HSE06 hybrid DFT gives PtNi2 (Cmcm) a magnetic moment per atom of 0.74 Bohr magnetons per atom.
r2SCAN+rVV10 gives Ca2Pd2CoNiP4 (C222) a magnetic moment per atom of 0.15 Bohr magnetons per atom.
DFT-LDA gives MnIrPtAu (Pmmm) (remark: not the ground state) a magnetic moment per atom of 0.92 Bohr magnetons per atom.
TASK predicts that Ag3UO4 (I4/mmm) has a magnetic moment per atom of 0.12 Bohr magnetons per atom.